BaCClNO (space group #11) by PBE => mean distance from the O site to its first shell of neighbours 1.232 Å